Formula & Symmetry & Case & Method & Result \\
\hline
AgScSeS & P3m1 & - & at 0 K, r2SCAN & max. clamped EO coefficient r$_{ij}$ 2.94 pm/V; constant-strain n³r normalised by the permittivity along the field for the most favourable direction 3.64 pm/V; maximum n³r (clamped) 65.7 pm/V \\
CsKTiO$_{3}$ (010) & C2/c & - & r²SCAN & surface energy γ 0.4 J m⁻² \\
Ba$_{2}$Sc$_{2}$O$_{5}$ & Ima2 & - & HSE06 & calculated smallest valence-to-conduction band separation at the same k-point 4.21 eV; bandgap calculated with spin–orbit coupling (SOC) 4.20 eV \\
La$_{3}$BiS$_{6}$ & P2$_{1}$/m & temperature: 900, bands: hse06, carriers: holes, doping: 19 & AMSET without the carriers' screening of phonons (r2SCAN's bands fitted to HSE06's, with spin-orbit coupling) & thermoelectric power from AMSET for 10¹⁹ holes/cm³ at 900 K 503 μV K⁻¹; peak thermoelectric power factor (PF) for holes calculated with AMSET at 900 K 2.5 μW/(cm K²); maximum p-type power factor along the best axis at 900 K from AMSET 4.0 μW/(cm K²); best-to-worst-axis S²σ ratio at 900 K from AMSET, at the hole concentration that maximises the best-axis S²σ 6.4; maximum p-type thermoelectric figure of merit at 900 K (assumed κ$_{L}$) 0.21 \\
defect chalcopyrite zinc gallium telluride & - & temperature: 300 & HSE06 & HSE06 BTE lattice thermal conductivity κ$_{L}$ in the best-conducting direction at room temperature 5.99 W/(m K); κ$_{L}$,avg (300 K, isotopically pure, BTE, HSE06) 5.37 W/(m K); 4ph share of the total scattering rate of heat-carrying phonons at room temperature (HSE06 phonon BTE) 8.8 %; MFP below which phonons contribute 50% of κ$_{lat}$ at room temperature (HSE06, BTE) 95.3 nm; HSE06 lattice thermal conductivity in the a direction at room temperature from the phonon BTE 4.88 W/(m K); bb component of the lattice thermal conductivity tensor at room temperature (BTE with HSE06 force constants) 4.88 W/(m K) \\
Sc$_{3}$TeI$_{7}$ & P3m1 & - & DD-r2SCANH with spin-orbit coupling & calculated E$_{g}$ 2.6 eV \\
CsGaS2-mC16 & C2/c & - & AMSET without the carriers' screening of phonons (r2SCAN's bands fitted to HSE06's, with spin-orbit coupling) & electron mobility at 600 K (AMSET) 6 cm² V⁻¹ s⁻¹; n-type PF_max at 600 K calculated with AMSET 5.4 μW/(cm K²); AMSET-predicted Seebeck coefficient α at 600 K for 10¹⁹ cm⁻³ electron doping -425 μV K⁻¹; peak n-type ZT at 600 K with an assumed lattice thermal conductivity 0.27; AMSET electron mobility along the second-best axis at 600 K 5 cm² V⁻¹ s⁻¹; 1/τ$_{POP}$ (electrons, pure crystal, 600 K) 476.1 per ps \\
ScZr$_{4}$N$_{4}$ & C2/m & - & r²SCAN & logarithmic average phonon frequency ω$_{log}$ in r2SCAN 29.1 meV; clean-limit London penetration depth 65 nm; ξ$_{clean}$ (r²SCAN) 68 nm; Fermi-surface variation of the superconducting energy gap Δ calculated with r2SCAN 44 %; electron–phonon coupling constant times mean square phonon energy in r2SCAN 917 meV² \\